α-quartz SiO2 (P3221), Bi on Si's site by HSE (remark: spin-orbit coupling matters here, and is left out; a charge may not be stable; the host's gap may be too narrow; this method missed its lab check) → transition level ε(−1/−3) measured from the VBM 7.59 eV, transition level ε(−1/−3) measured down from the CBM 0.23 eV
amorphous InGaZnO4, Zn atom (bonded to 4 O; 3.53 Å from the defect) at interstitial H (charge -1; as H on metal; nearest metals Zn at 1.6 Å, Ga at 1.7 Å, Zn at 3.0 Å, Zn at 3.2 Å and Ga at 3.3 Å) by r²SCAN (remark: such values missed their lab check; a learned potential made the glass; usually not the lowest form at this charge) → ⁶⁷Zn NQCC (C_Q) 34.5 MHz, asymmetry parameter η of the electric field gradient tensor 0.35
amorphous HfO2 with 6.7 OH per nm², tetrakis(dimethylamido)hafnium adsorbed on a full inhibitor layer of ethanethiol (bound by EtSH + OH* → C2H5S* + H2O; 3.3 per nm²), 1.19 nm² cell by r²SCAN+rVV10 (remark: one patch of a glass that a learned potential made) → shortest distance from the molecule's Hf to an inhibitor's S 3.01 Å, height of the precursor's Hf relative to the undisturbed layer's topmost non-H atom 1.9 Å, net Bader charge of the adsorbed molecule -0.03 e